DFT (r2SCAN) gives BeSiAsP (Pmm2) (carriers: holes, per-atom: 0.1) a r2SCAN T_c for p-type doping of 0.1 holes per atom of 2.9 K, a r2SCAN superconducting transition temperature from anisotropic theory with 0.1 holes per atom of 3.1 K, a λ (r2SCAN, 0.1 holes/atom) of 0.51 and a logarithmic average frequency of the Eliashberg function α²F(ω) from r2SCAN with 0.1 doped holes per atom of 23.1 meV.

DFT (r2SCAN) predicts that NaY2PS2 (P-3m1) (carriers: holes, per-atom: 0.1) has a r2SCAN T_c for p-type doping of 0.1 holes per atom of 0.0 K, a r2SCAN superconducting transition temperature from anisotropic theory with 0.1 holes per atom of 0.0 K, a λ (r2SCAN, 0.1 holes/atom) of 0.21 and a logarithmic average frequency of the Eliashberg function α²F(ω) from r2SCAN with 0.1 doped holes per atom of 16.9 meV.